Computed values

At the ωB97M-V//ωB97X-D3(BJ) level, the complex of RhCl(CO)<sub>2</sub> with atomic hydrogen that precedes the gas-phase abstraction yielding Rh(CO)<sub>2</sub> and HCl (spin multiplicity 2) (remark: not checked against measurements) shows an enthalpy at 298 K relative to the separated reactants of -179.8 kJ/mol.

At the r2SCAN-D4//ωB97X-D3(BJ) level, the reactant complex (RC) for the ligand-exchange reaction Co(CH₂CHCH₂)(CO)₃ + AlCl₃ → CoCl(CO)₃ + Al(CH₂CHCH₂)Cl₂ in the gas phase (singlet) (remark: not checked against measurements) shows an enthalpy at 298 K relative to the separated reactants of -57.9 kJ/mol.

According to r2SCAN-D4//ωB97X-D3(BJ), the pre-reaction complex of the gas-phase ligand exchange RhF<sub>6</sub> + AlH(CH<sub>3</sub>)<sub>2</sub> → RhHF<sub>5</sub> + Al(CH<sub>3</sub>)<sub>2</sub>F (total spin 3/2) (remark: not checked against measurements) has an enthalpy at 298 K relative to the separated reactants of -305.9 kJ/mol.

At the ωB97M-V//ωB97X-D3(BJ) (ωB97X-V for some structures) level, the reactant complex of the gas-phase oxidative addition MoCp(CO)(NO) + H2O → MoHCp(OH)(CO)(NO) (singlet) (remark: not checked against measurements) shows an enthalpy at 298 K relative to the separated reactants of -94.6 kJ/mol.

According to PW6B95-D3(BJ)//ωB97X-D3(BJ), the precursor complex for gas-phase formation of Mo(NH<sub>2</sub>O)(OH)Br<sub>2</sub> by addition of MoO<sub>2</sub>Br<sub>2</sub> and NH<sub>3</sub> (calculated as a singlet) (remark: not checked against measurements) has an enthalpy at 298 K relative to the separated reactants of -60.7 kJ/mol.

At the r2SCAN-D4//ωB97X-D3(BJ) level, an intermediate of the gas-phase ligand exchange HfCl4 + Al(N(CH3)2)3 → Hf(N(CH3)2)Cl3 + Al(N(CH3)2)2Cl (singlet state, old and new bonds both present) (remark: not checked against measurements) shows an enthalpy at 298 K relative to the separated reactants of -178.3 kJ/mol.

At the ωB97M-V//ωB97X-D3(BJ) level, the reactant complex of the gas-phase reaction HfCpCl3 + Si(OH)(OSiH3)3 → Hf(OSi(OSiH3)3)Cl3 + CpH (singlet; second reactant: a molecular model of a lone silanol; surface modeled: silica) (remark: not checked against measurements) shows an enthalpy at 298 K relative to the separated reactants of -65.5 kJ/mol.

According to r2SCAN-D4//ωB97X-D3(BJ), the reactant complex of the gas-phase ligand exchange Ni(tmeda)Cl2 + BH3 → NiH(tmeda)Cl + BH2Cl (triplet; tmeda: tetramethylethylenediamine) (remark: not checked against measurements) has an enthalpy at 298 K relative to the separated reactants of -70.2 kJ/mol.

According to r2SCAN-D4//ωB97X-D3(BJ), the product complex of the gas-phase reaction HfCpCl3 + Si(CH3)(OSiH3)3 → Hf(CH3)Cl3 + Si(OSiH3)3(cyclo[CHCHCHCHCH]) (singlet; second reactant: a molecular model of a methyl; surface modeled: a low-k organosilicate) (remark: not checked against measurements) has an enthalpy at 298 K relative to the separated reactants of 136.4 kJ/mol.

According to r2SCAN-D4//ωB97X-D3(BJ) (ωB97X-V for some structures), the product complex of the gas-phase abstraction Ni(tmeda)Cl2 + OH → Ni(CH3N(CH3)CH2CHN(CH3)CH3)Cl2 + H2O (doublet; tmeda: tetramethylethylenediamine) (remark: not checked against measurements; spin-contaminated) has an enthalpy at 298 K relative to the separated reactants of -198.7 kJ/mol.

At the PW6B95-D3(BJ)//ωB97X-D3(BJ) level, the InH(CH<sub>3</sub>)<sub>2</sub>···AlH<sub>2</sub>(CH<sub>3</sub>) product complex formed by gas-phase ligand exchange between In(CH<sub>3</sub>)<sub>3</sub> and AlH<sub>3</sub> (calculated as a singlet) (remark: not checked against measurements) shows an enthalpy at 298 K relative to the separated reactants of -147.2 kJ/mol.

At the PW6B95-D3(BJ)//ωB97X-D3(BJ) level, the WOClF<sub>3</sub>···SiH<sub>2</sub>ClF product complex formed by gas-phase ligand exchange between WOF<sub>4</sub> and SiH<sub>2</sub>Cl<sub>2</sub> (calculated as a singlet) (remark: not checked against measurements) shows an enthalpy at 298 K relative to the separated reactants of -55.3 kJ/mol.

According to PBE0-D3(BJ)//ωB97X-D3(BJ), the product complex of the gas-phase ligand exchange Sc(MeCp)3 + AlH3 → ScH(MeCp)2 + AlH2(MeCp) (calculated as a singlet) (remark: not checked against measurements) has an enthalpy at 298 K relative to the separated reactants of -157.4 kJ/mol.

At the PW6B95-D3(BJ)//ωB97X-D3(BJ) level, the pre-reaction complex of the gas-phase ligand exchange Rh(CH<sub>2</sub>CHCH<sub>2</sub>)<sub>3</sub> + AlH<sub>3</sub> → RhH(CH<sub>2</sub>CHCH<sub>2</sub>)<sub>2</sub> + AlH<sub>2</sub>(CH<sub>2</sub>CHCH<sub>2</sub>) (calculated as a singlet) (remark: not checked against measurements) shows an enthalpy at 298 K relative to the separated reactants of -75.1 kJ/mol.

According to PW6B95-D3(BJ)//ωB97X-D3(BJ), the product complex of the gas-phase protolysis Al(N(CH3)2)3 + HI → Al(N(CH3)2)2I + HN(CH3)2 (calculated as a singlet) (remark: not checked against measurements) has an enthalpy at 298 K relative to the separated reactants of -194.6 kJ/mol.

At the r2SCAN-D4//ωB97X-D3(BJ) level, the product complex of the gas-phase ligand exchange In(CH3)3 + Zn(C2H5)2 → In(C2H5)(CH3)2 + Zn(C2H5)(CH3) (singlet) (remark: not checked against measurements) shows an enthalpy at 298 K relative to the separated reactants of -36.3 kJ/mol.